Simulation summary

- monoclinic hafnia, Nb-F pair (Nb_{Hf}–Fᵢ), charge -2, spin 1, about C1 symmetry, nucleus: Nb with 7 O at 2.07 to 2.33 Å, part of the defect and with the most spin: r2SCAN on HSE06 geometries (remark: not checked against measurements) CQ(⁹³Nb) -58.0 MHz